[r²SCAN molecular dynamics] hydroxylated monoclinic HfO2(-111), with 2.3 terminal OH, 2.3 bridging OH and 2.3 H2O per nm², one impact of a neutral 25 eV Ar atom, incident along the normal, aimed at a point 0.1 Å from the highest Hf atom, on a line that passes 1.78 Å from O 1.0 Å below the top and 0.10 Å from Hf 2.1 Å below the top, slab at 0 K (remark: not checked against measurements; one trajectory, not a mean): exit angle of the reflected Ar (from the normal) = 12 degrees, scattering angle of the reflected Ar (from its incident direction) = 168 degrees